formula, space group, case, theory, remark, result, experiment
Al1 N1 Zr3, No. 63, "S incorporated on the N sublattice (S_N), 1 in 6", r²SCAN, -, a-axis lattice constant 3.422 Å; b-axis lattice constant 11.56 Å; unit cell dimension c 9.064 Å; mean dopant–neighbour distance over the 6 closest atoms 2.464 Å; volume change per atom 2.516 %, -
zinc-blende CdSe, -, "Be incorporated on the Cd sublattice (Be_Cd), 1 in 16", HSE, -, a-axis lattice constant 6.076 Å; mean dopant–neighbour distance over the 4 closest atoms 2.293 Å; volume change per atom -3.260 %, -
Al9 Pd13, No. 164, "Pt incorporated on the Pd sublattice (Pt_Pd) (site 1 of 4), 1 in 26", r²SCAN, -, a-axis lattice constant 8.369 Å; unit cell dimension c 5.396 Å; mean dopant–neighbour distance over the 14 closest atoms 2.852 Å; volume change per atom 0.103 %, -
Sr3ZnN, Pm-3m, -, r²SCAN, -, a-axis lattice constant 5.234 Å, -
Zr3NbSi4C8, Pm, -, r²SCAN, -, a-axis lattice constant 5.672 Å; b-axis lattice constant 3.247 Å; unit cell dimension c 11.01 Å, -
Pt5Ni3Si8, Pm, "Ru substituting for Ni (site 1 of 3), 1 in 6", r²SCAN, -, a-axis lattice constant 5.428 Å; b-axis lattice constant 3.507 Å; unit cell dimension c 11.78 Å; mean dopant–neighbour distance over the 10 closest atoms 2.587 Å; volume change per atom 0.839 %, -
Al1 As2 In5 Sb4, No. 6, -, r²SCAN, -, a-axis lattice constant 7.759 Å; b-axis lattice constant 4.487 Å; unit cell dimension c 10.98 Å, -
Bi4 Mg5 Sr1, No. 164, -, r²SCAN, -, a-axis lattice constant 4.742 Å; unit cell dimension c 15.40 Å, -
C4 Cr1 Ta2 Zr1, No. 12, -, r²SCAN, -, a-axis lattice constant 10.51 Å; b-axis lattice constant 3.171 Å; unit cell dimension c 5.477 Å; D_calc 10.22 g cm⁻³; mean distance to the closest neighbouring atom 2.180 Å; mean bond length at the Cr site for 6-fold coordination 2.229 Å, -
Ca2 O4 Sn1, No. 55, "Zr incorporated on the Ca sublattice (Zr_Ca), 1 in 8", r²SCAN, -, a-axis lattice constant 5.745 Å; b-axis lattice constant 9.738 Å; unit cell dimension c 3.306 Å; mean dopant–neighbour distance over the 7 closest atoms 2.245 Å; volume change per atom 1.482 %, -
chalcostibite CuSbS2, -, "In incorporated on the Cu sublattice (In_Cu), 1 in 8", r²SCAN, -, a-axis lattice constant 6.176 Å; b-axis lattice constant 3.796 Å; unit cell dimension c 14.55 Å; mean dopant–neighbour distance over the 4 closest atoms 2.478 Å; volume change per atom 1.881 %, -
V4Fe5Ga, P4/mmm, -, GGA-PBEsol, -, a-axis lattice constant 2.840 Å; unit cell dimension c 14.14 Å; D_calc 8.045 g cm⁻³; mean distance to the closest neighbouring atom 2.440 Å; minimum nearest-neighbour distance 2.402 Å, -
zinc-blende GaAs, No. 216, -, r²SCAN, -, a-axis lattice constant 5.668 Å, "a = 5.654 Å (zinc blende, 300 K)"
wolframite-type ZnMoO4, -, "Au incorporated on the Mo sublattice (Au_Mo), 1 in 4", r²SCAN, -, a-axis lattice constant 4.646 Å; b-axis lattice constant 5.687 Å; unit cell dimension c 4.978 Å; mean dopant–neighbour distance over the 4 closest atoms 1.980 Å; volume change per atom 0.594 %, -
FeGa3, P42/mnm, "Hf substituting for Ga (2-fold site), 1 in 24", r²SCAN, doubtful, a-axis lattice constant 6.302 Å; unit cell dimension c 6.316 Å; mean dopant–neighbour distance over the 2 closest atoms 2.545 Å; volume change per atom 0.924 %, -
As1 Bi1 Ca1 Mg2, No. 156, -, r²SCAN, -, a-axis lattice constant 4.550 Å; unit cell dimension c 7.418 Å, -
L12 FePd3, No. 221, "Au incorporated on the Fe sublattice (Au_Fe), 1 in 8", GGA-PBEsol, -, a-axis lattice constant 3.839 Å; mean dopant–neighbour distance over the 12 closest atoms 2.769 Å; volume change per atom 1.000 %, -
Al8 Mo3, No. 12, "Ag incorporated on the Al sublattice (Ag_Al) (site 4 of 4), 1 in 24", r²SCAN, -, a-axis lattice constant 9.171 Å; b-axis lattice constant 3.672 Å; unit cell dimension c 10.01 Å; mean dopant–neighbour distance over the 12 closest atoms 2.787 Å; volume change per atom 0.612 %, -
Ca1 Ga1 Ir2 Y1, No. 5, -, r²SCAN, -, a-axis lattice constant 7.043 Å; b-axis lattice constant 8.648 Å; unit cell dimension c 4.041 Å, -
Ge3Te4, R-3m, -, r2SCAN+rVV10, -, a-axis lattice constant 3.998 Å; unit cell dimension c 41.57 Å; D_calc 6.304 g cm⁻³; mean distance to the closest neighbouring atom 2.818 Å; average interlayer spacing 13.86 Å, -
Sn2Ge3C, Cm, -, r²SCAN, -, a-axis lattice constant 13.10 Å; b-axis lattice constant 3.951 Å; unit cell dimension c 5.642 Å, -
1T-ZrTe2, -, "Lu incorporated on the Zr sublattice (Lu_Zr), 1 in 9", r2SCAN+D3(BJ), -, a-axis lattice constant 4.013 Å; unit cell dimension c 6.675 Å; mean dopant–neighbour distance over the 6 closest atoms 2.970 Å; volume change per atom 1.052 %, -
Ba3SrAg, Pm-3m, "Pd substituting for Ag, 25% Pd", r²SCAN, -, a-axis lattice constant 6.555 Å; mean dopant–neighbour distance over the 6 closest atoms 3.180 Å; volume change per atom -2.238 %, -
Bi1 In3 Se6, No. 11, "Pb incorporated on the Bi sublattice (Pb_Bi), 1 in 4", r2SCAN+D3(BJ), -, a-axis lattice constant 11.21 Å; b-axis lattice constant 4.023 Å; unit cell dimension c 12.93 Å; mean dopant–neighbour distance over the 7 closest atoms 3.069 Å; volume change per atom -1.248 %, -
Heusler-type Mn3Si, -, "Li incorporated on the Si sublattice (Li_Si), 1 in 8", r²SCAN, "doubtful: the cells may be in different spin or electronic states, so their differences needn't come from the stated change", a-axis lattice constant 5.805 Å; mean dopant–neighbour distance over the 8 closest atoms 2.482 Å; volume change per atom 13.21 %, -
Hg3 Mg2 Te7 Zn2, No. 8, "Sb incorporated on the Te sublattice (Sb_Te) (site 5 of 7), 14.3% Sb", r²SCAN, -, a-axis lattice constant 19.93 Å; b-axis lattice constant 4.444 Å; unit cell dimension c 11.14 Å; mean dopant–neighbour distance over the 4 closest atoms 2.753 Å; volume change per atom -0.436 %, -
Ca1 Ga1 Zn3, No. 42, -, r²SCAN, -, a-axis lattice constant 5.943 Å; b-axis lattice constant 5.962 Å; unit cell dimension c 10.56 Å; D_calc 5.431 g cm⁻³; mean distance to the closest neighbouring atom 2.642 Å; mean bond length at the Ga site for 5-fold coordination 2.519 Å, -
L12 PtNi3, No. 221, "Ga incorporated on the Ni sublattice (Ga_Ni), 1 in 24", r²SCAN, -, a-axis lattice constant 3.632 Å; mean dopant–neighbour distance over the 12 closest atoms 2.592 Å; volume change per atom 0.735 %, -
Sn2 Ta1, No. 181, -, r²SCAN, -, a-axis lattice constant 5.371 Å; unit cell dimension c 7.404 Å; D_calc 11.27 g cm⁻³; mean distance to the closest neighbouring atom 2.913 Å; minimum nearest-neighbour distance 2.913 Å, -
La3 Lu1 O9 Y2, No. 156, -, r²SCAN, -, a-axis lattice constant 6.113 Å; unit cell dimension c 9.457 Å, -
Hf1 N5 Ti5, No. 12, -, r²SCAN, -, a-axis lattice constant 9.593 Å; b-axis lattice constant 4.311 Å; unit cell dimension c 6.045 Å, -
cinnabar HgTe, -, "Ge incorporated on the Te sublattice (Ge_Te), 16.7% Ge", r²SCAN, -, a-axis lattice constant 4.609 Å; unit cell dimension c 9.878 Å; mean dopant–neighbour distance over the 2 closest atoms 2.583 Å; volume change per atom -4.407 %, -